Relaxed structures from a DFT study of the gas-phase ligand exchange MoH(O)2Cl + SiH4 → MoH2(O)2 + SiH3Cl

They can include metastable forms and fragments. Learned potentials proposed many of the starting structures.

The products' complex (1 Cl, 5 H, 1 Mo, 2 O and 1 Si atoms, singlet), relaxed in ωB97X-D3(BJ):
10
pbc="F F F"
Mo 0.9 0.35 -1.474
Cl -0.844 1.188 0.349
H 0.328 1.935 -1.763
O 2.543 0.578 -1.286
O 0.551 -0.41 -2.92
Si -0.978 -0.457 1.657
H -1.908 0.002 2.711
H -1.535 -1.582 0.886
H 0.374 -0.702 2.187
H 0.571 -0.903 -0.346
